Calculated properties

formula & system & functional & remark & result \\
\hline
amorphous multicomponent oxide with In, Ga and Zn cations in a mole ratio of 2:1:1 & O atom (bonded to 3 In and 1 Ga at 2.02 to 2.31 Å), quenched structure 1, no defects & HSE06 on r2SCAN geometries & such values missed their lab check; a learned potential made the glass & oxygen-17 quadrupolar coupling C_Q 2.92 MHz \\
CH2NCH surface species on NiSi(010) with Ni and Si in the outermost layer (axis lengths b < a < c) & - & rev-vdW-DF2 & this method missed its lab check & formation energy E_f with respect to gaseous CH4, NH3 and H2 1.87 eV \\
adsorbate-free GaN(10-10) & etch step *NH2 + *NH → *N + NH3(g) (NH3 forming from NH2 and a neighbouring NH; once the site has reacted with 3 HCl), 0.99 nm² surface cell & RPBE//r2SCAN+rVV10 & not checked against measurements; the initial surface may have a lower form & reaction energy for infinitely separated products 2.86 eV; reaction energy (to the adsorbed products, before desorption) 2.31 eV \\
a 4-atom Pt cluster on bare α-Al2O3(0001) & lowest form found, unreacted with the surface & GGA-PBEsol & the same calculation in r2SCAN+rVV10 missed its lab check; the flat form isn't level & −E_form per atom of the adsorbed cluster, relative to isolated adatoms (positive = stable) 1.84 eV; E_detach (one atom to an isolated adatom) 2.75 eV; E_f/atom, referenced to the bulk metal 2.04 eV; binding energy relative to separate adsorbed clusters of 2 and 2 atoms (positive if bound) 3.29 eV \\
[Ti(OH)4(H2O)2](aq) + C3H6O3 ⇌ [Ti(C3H4O3)(OH)2(H2O)2](aq) + 2 H2O & ligand, in any protonation state: L-lactate & ωB97M-V/SMD//B3LYP-D4 with no outer waters & not checked against measurements, and ωB97M-V/SMD's mean absolute error on binding constants is 8.1 log units & decadic logarithm of Keq at 25 °C 8.9; ΔG°_rxn(25 °C) -50.8 kJ mol⁻¹ \\
the reaction H2* + F* → HF* + H* on Mo(110) precovered with 7.1 F per nm² & 1.12 nm² cell & rev-vdW-DF2 & this method missed its lab check on clean surfaces' barriers; the layer rearranges into a higher form than its reference, and a lower one may exist & barrier height from the separately adsorbed reactants 0.76 eV \\
the gas-phase dissociation C2H6 → C2H5 + H & parent molecule: ethane & ωB97M-V//ωB97X-D3(BJ) & not checked against measurements & bond dissociation energy at 0 K 4.27 eV \\
bare Ru(0001) & C atom (bonded to H and 2 C, and to 2 Ru of the surface) of intact adsorbed (benzene)(1,3-cyclohexadiene)ruthenium, coverage 0.99 per nm² & r2SCAN ΔSCF on r2SCAN+rVV10 geometries & its lab check passed, but had no case like this; partly dissociated, with a bond stretched by over 18%; at best metastable, as a reacted form is lower & C 1s core-level binding energy relative to EF (calibrated against one experimental peak) 284.66 eV \\